## V_Si on the Ni/Si-terminated (010) surface of MnP-type NiSi, unreconstructed surface
PBEsol + transition-state theory with r2SCAN vibrations results
remark: the same calculation in r2SCAN missed its lab check on pure metals' adatoms; its lowest form is 2 × Si vacancy plus Si on Ni's site plus Ni adatom; a lower form of the defect may exist; this ideal face wouldn't be stable in equilibrium
base-10 logarithm of the defect diffusion coefficient (cm²/s) parallel to [100] at 300 °C: -8.1
lg(δD) for surface mass transport parallel to [100], δD in cm³/s, T = 100 °C, stoichiometric crystal: -32.2
lg(δD) for surface mass transport parallel to [100], δD in cm³/s, T = 300 °C, stoichiometric crystal: -24.3
lg(δD) for surface mass transport parallel to [100], δD in cm³/s, T = 400 °C, stoichiometric crystal: -22.2

## monoclinic ZrO2, point defect Fe_{Zr}, charge 0, spin 2, about C1 symmetry, nucleus: Zr with 7 O at 2.04 to 2.27 Å, 3.15 Å from the atom with the most spin
DFT-HSE06 results
remark: hardly checked against measurements for such a metal; the ground state is unsure; the isotropic part is numerically unsure by about 3 MHz; the isotropic part lacks core polarization
isotropic component of the ⁹¹Zr hyperfine tensor: -3.73 MHz

## otherwise H-covered Si(001)-2×1, reaction AsH3(g) → AsH2* + H* (dissociative adsorption) at the two atoms of one dimer (bare Ge and bare Ge), 2.36 nm² cell
transition-state theory on rev-vdW-DF2//r2SCAN+rVV10 results
remark: r2SCAN+rVV10 missed its lab check on barriers
log10 of the rate coefficient in s⁻¹ for crossing the barrier out of the adsorbed state at 800 °C: 9.6
log10 of the rate coefficient in s⁻¹ for crossing the barrier out of the adsorbed state at 1000 °C: 10.0

## reaction Ni(tmeda)* → Ni* + tmeda* on Si-terminated NiSi2(111), tmeda: tetramethylethylenediamine
harmonic transition-state theory on optB88-vdW//rev-vdW-DF2 results
remark: the same calculation in rev-vdW-DF2 missed its lab check on barriers
log10 of the forward rate constant in s⁻¹ at 200 °C: 8.0
log10 of the forward rate constant in s⁻¹ at 300 °C: 8.9
log10 of the forward rate constant in s⁻¹ at 400 °C: 9.5
log10 of the site-normalized backward rate constant in s⁻¹ at unit coverages, 300 °C: 10.2

## S on Pd's site in free-standing monolayer PdS2 (pentagonal)
rev-vdW-DF2 results
remark: such values missed their lab check
(1+/0) level relative to the valence band maximum: -0.36 eV
(1+/0) level's depth below the conduction band minimum: 1.66 eV
(+1/0) charge transition level relative to the vacuum level: -6.14 eV
(0/1−) level relative to the valence band maximum: 1.91 eV
(0/1−) level's depth below the conduction band minimum: -0.61 eV
(0/-1) charge transition level relative to the vacuum level: -3.87 eV

## reduced-density amorphous InGaZnO4 (ρ = 5.53 g cm⁻³), O atom (bonded to 1 In, 1 Ga and 2 Zn; 3.11 Å from the defect) at interstitial H (charge -1; as H on metal; nearest metals Zn at 1.6 Å, Zn at 1.7 Å, In at 2.3 Å, Ga at 3.3 Å and Zn at 3.5 Å)
HSE06 on r2SCAN geometries results
remark: such values missed their lab check; a learned potential made the glass; usually not the lowest form at this charge
C_Q(¹⁷O): 2.55 MHz

## 7-cation-layer rutile (P42/mnm) GeO2(001) slab in vacuum, bare surfaces
one-shot HSE06 on r2SCAN+rVV10 orbitals and geometries results
remark: not checked against measurements; the k-mesh can miss a band edge
average ionization potential of the two surfaces: 8.15 eV
electron affinity E_vac − E_C (avg. of both sides): 5.61 eV
calculated energy gap (counting any surface states): 2.54 eV

## amorphous InGaO_x (In/Ga = 3/1), In atom (bonded to 6 O at 2.12 to 2.23 Å), no defects, quench #1
r2SCAN with semicore states results
remark: such values missed their lab check, which had only other elements; a learned potential made the glass
¹¹⁵In quadrupolar coupling constant C_Q: -23 MHz